Formula  Theory  Closest atomic contact across the interface [Å]  Dipole potential step across the interface [eV]
YPd3(111) grown on ScAl3C3(0001)  r2SCAN+rVV10  2.45  2.01